Simulation summary

In the lab, bulk HfO2 (monoclinic, P21/c) shows a band gap of 5.7 eV. With HSE03, we obtain for a tetragonal HfO₂(1 0 0) slab (5.4 Å slab) a computed electronic band gap of 3.7 eV.
Calculations on the Va_Ge⁰ defect in phenacite-type Ge₃N₄ (supercell of 28 atoms) with vdW-DF-cx yield a net magnetic moment of the simulation cell (spin only) of 4 Bohr magnetons and a largest atomic spin magnetic moment of 0.721 Bohr magnetons.